Calculated properties

1. TaP (space group I41md), cleavage on the (100) plane, NbAs-type structure, a cut that shares one atomic plane's atoms between the two sides, with Ta and P outermost on both sides: r2SCAN (remark: not checked against measurements; r2SCAN probably overstates the clean faces' magnetism; the clean faces are a reconstruction, which may need heat to form) Griffith work of fracture after relaxation in a 1×1 in-plane cell (both fracture surfaces together) 5.05 J/m^2
2. HfO<sub>2</sub> (space group No. 29), cleavage along the (100) plane, polar orthorhombic structure, axes b < c < a, cut between atomic planes 0.17 Å apart, with O outermost on both sides, reconstructed in a cell of 7.13 × 7.13 Å: r2SCAN+rVV10 on r2SCAN geometries (remark: not checked against measurements; may depend on the slab's thickness; not fully relaxed) relaxed W<sub>sep</sub> (two-surface total, lowest-energy r2SCAN geometry found) 3.95 J/m^2
3. BP (space group No. 216), cleavage along the (110) plane, both surfaces B–P terminated, initial interplanar distance 1.60 Å at the cleavage plane: HSE06 on r2SCAN geometries (remark: not checked against measurements) Griffith work of fracture after relaxation in a 1×1 in-plane cell (both fracture surfaces together) 4.31 J/m^2
4. Mo (space group No. 229), (100) cleavage with Au replacing Mo atoms at the fracture plane, 2.52 Au atoms/nm² (1 per 4 primitive surface cells), charge-neutral supercell, cleaved between atomic layers 1.58 Å apart: PBEsol on rescaled r2SCAN geometries (remark: not checked against measurements; may be of another magnetic state) energy per unit cross-sectional area to cleave into two relaxed surfaces 5.96 J/m^2
5. Ru (space group P63/mmc), cleavage through a sheet of Al on Ru sites in the (0001) plane, 15.79 Al per nm² or 1 per primitive cell of the plane, neutral cell, cut between atomic planes 2.13 Å apart: r2SCAN (remark: not checked against measurements) energy per unit cross-sectional area to cleave into two relaxed surfaces 5.09 J/m^2
6. Hf (space group No. 194), cleavage along the (0001) plane, bulk interplanar distance at the cut d = 2.52 Å: RPBE on rescaled r2SCAN geometries (remark: not checked against measurements; may be of another magnetic state) Griffith work of fracture after relaxation in a 1×1 in-plane cell (both fracture surfaces together) 3.27 J/m^2, rigid W<sub>sep</sub> (both faces together, unrelaxed) 3.49 J/m^2, rigid-block cohesive strength estimated at the separation of maximum traction in r2SCAN 18.1 GPa
7. BN (space group F-43m), cleavage on the (111) plane, cut between atomic planes 1.56 Å apart, with B outermost on one side and N on the other: r2SCAN (remark: not checked against measurements; may depend on the slab's thickness; the slab has begun to turn into another phase) Griffith work of fracture after relaxation in a 1×1 in-plane cell (both fracture surfaces together) 11.41 J/m^2
8. Fe (space group No. 229), (100) cleavage with P replacing Fe atoms at the fracture plane, 3.22 P atoms/nm² (1 per 4 primitive surface cells), charge-neutral supercell, cleaved between atomic layers 1.39 Å apart: RPBE on rescaled PBEsol geometries (remark: not checked against measurements) energy per unit cross-sectional area to cleave into two relaxed surfaces 3.88 J/m^2
9. Cu (space group Fm-3m), cleavage through a sheet of In on Cu sites in the (111) plane, 18.09 In per nm² or 1 per primitive cell of the plane, neutral cell, cut between atomic planes 2.06 Å apart: r2SCAN+rVV10 on r2SCAN geometries (remark: not checked against measurements) energy per unit cross-sectional area to cleave into two relaxed surfaces 1.708 J/m^2
10. Al<sub>2</sub>Cu (space group No. 140), cleavage along the (101) plane, C16 crystal, decohesion between two aluminum planes initially 1.20 Å apart: PBEsol on rescaled r2SCAN geometries (remark: not checked against measurements) Griffith work of fracture after relaxation in a 1×1 in-plane cell (both fracture surfaces together) 2.65 J/m^2, rigid W<sub>sep</sub> (both faces together, unrelaxed) 2.72 J/m^2, rigid-block cohesive strength estimated at the separation of maximum traction in r2SCAN 16.6 GPa
11. InN (space group No. 186), cleavage along the (10-10) plane, hexagonal wurtzite, split between atomic layers originally 2.05 Å apart, In and N in both surface layers: r2SCAN+rVV10 on r2SCAN geometries (remark: not checked against measurements) Griffith work of fracture after relaxation in a 1×1 in-plane cell (both fracture surfaces together) 3.24 J/m^2, rigid W<sub>sep</sub> (both faces together, unrelaxed) 3.77 J/m^2, rigid-block cohesive strength estimated at the separation of maximum traction in r2SCAN 26.1 GPa
12. NbLiO<sub>3</sub> (space group No. 161), cleavage along the (10-11) plane, LiNbO<sub>3</sub>-type structure, corrugated cut with sides interlocking by 0.60 Å, O outermost on both sides: r2SCAN+rVV10 on r2SCAN geometries (remark: not checked against measurements; may depend on the slab's thickness; the slab may have begun to change phase, so it may depend on the thickness) Griffith work of fracture after relaxation in a 1×1 in-plane cell (both fracture surfaces together) 3.06 J/m^2
13. ZrS<sub>2</sub> (space group No. 164), cleavage along the (10-10) plane, 1T, fracture plane between atomic planes 1.06 Å apart, S termination on both cleaved faces: r2SCAN+rVV10 (remark: not checked against measurements) Griffith work of fracture after relaxation in a 1×1 in-plane cell (both fracture surfaces together) 1.586 J/m^2, rigid W<sub>sep</sub> (both faces together, unrelaxed) 2.15 J/m^2, σ<sub>max</sub> of the rigid traction–separation curve 14.6 GPa, opening displacement at peak traction 0.53 Å, rigid W<sub>sep</sub> per broken bond 1.44 eV
14. FeAl (space group Pm-3m), cleavage on the (211) plane, a cut that shares one atomic plane's atoms between the two sides, with Al outermost on one side and Fe on the other: PBEsol on rescaled r2SCAN geometries (remark: not checked against measurements) Griffith work of fracture after relaxation in a 1×1 in-plane cell (both fracture surfaces together) 5.35 J/m^2
15. NiSi (space group No. 62), cleavage along the (100) plane, structure type: MnP, cell edges: b < a < c, plane spacing at cut: 0.73 Å, termination: Si (both sides): PBEsol on rescaled r2SCAN geometries (remark: not checked against measurements; may depend on the slab's thickness) Griffith work of fracture after relaxation in a 1×1 in-plane cell (both fracture surfaces together) 4.89 J/m^2
16. Rh (space group No. 225), (111) cleavage with Nb replacing Rh atoms at the fracture plane, 4.0 Nb atoms/nm² (1 per 4 primitive surface cells), charge-neutral supercell, cleaved between atomic layers 2.19 Å apart: r2SCAN+rVV10 on r2SCAN geometries (remark: not checked against measurements; r2SCAN probably overstates the clean faces' magnetism) energy per unit cross-sectional area to cleave into two relaxed surfaces 5.52 J/m^2